Simulation summary

[LDA] PbSrZr2O6 (lead strontium zirconium oxide) in Fm-3m, #225: arithmetic mean of the Voigt and Reuss shear moduli = 91.78 GPa, VRH Young's modulus = 235.3 GPa, C11 = 361.7 GPa, C12 = 88.87 GPa, C44 = 70.05 GPa
[PET-OMAD-S (machine-learned potential)] CsKI2 in R-3m, at 2 GPa: arithmetic mean of the Voigt and Reuss shear moduli = 5.76 GPa, VRH Young's modulus = 15.78 GPa, C11 = 27.49 GPa, C12 = 11.77 GPa, C13 = 20.01 GPa, C33 = 25.32 GPa